{"compound": "Al2CuNi(110) surface", "space_group": "P4/mmm", "system": "6.1 Å film", "method": "PBEsol", "DOS near E_F (about ±0.2 eV) [states/eV per atom]": 0.437}
{"compound": "Sc3Ir2Ni", "space_group": "P4/mmm", "system": "(101) surface, 12.0 Å film", "method": "LDA (VWN)", "DOS near E_F (about ±0.2 eV) [states/eV per atom]": 0.478}